DFT results

Task: estimate the r2SCAN result for an Al_Si substituent at a Si dangling-bond site with three N back-bonds near the Si3N4/polar-Al0.25Ga0.75N interfaces (1.0 Å into amorphous Si3N4 from interface 2 (N face, (000-1), of Al0.25Ga0.75N)) (remark: one site in one model; not checked against measurements).
Answer: passivation reaction energy (negative if exothermic) exchanging atoms with fcc Al and Si (Fermi level at mid-gap of Al0.25Ga0.75N) -0.80 eV

Task: estimate the r2SCAN result for a Si dangling bond (backed by three O) with Al in place of the Si near the interface of SiO2 on Si0.5Ge0.5(001) strained to Si (z = 3.2 Å into amorphous SiO2, with z = 0 at interface 2) (remark: one site in one model; not checked against measurements).
Answer: passivation reaction energy (negative if exothermic) exchanging atoms with fcc Al and Si (Fermi level at mid-gap of Si0.5Ge0.5) -2.09 eV